DFT results

With HSE06 with spin–orbit coupling, we obtain for electrons in Ba2LaNbO6 (C2/m) a Seebeck coefficient at 600 K (doping 1e+18 per cm³) of -676 μV/K, a Seebeck coefficient at 600 K (doping 1e+19 per cm³) of -479 μV/K, a Seebeck coefficient at 600 K (doping 1e+20 per cm³) of -288 μV/K and a Seebeck coefficient at 600 K (doping 1e+21 per cm³) of -130 μV/K.